DFT results

1. GeH$_4$/(2×1)-O/W(110) with half a monolayer of threefold-site O, molecularly adsorbed at 0.88 per nm²: r²SCAN+rVV10 (remark: at best metastable, as a reacted form is lower in r2SCAN+rVV10) shortest bond from adsorbate H to surface W 1.98 Å, largest change in Ge-H bond length on adsorption 0.079 Å